ζ′-Au5Sn, point defect Cu_Au (next to 9 Au and 3 Sn), 20% Cu substitution | AM05 | D(E) averaged from about 0.4 eV below to about 0.4 eV above E_F: 0.262 states/eV per atom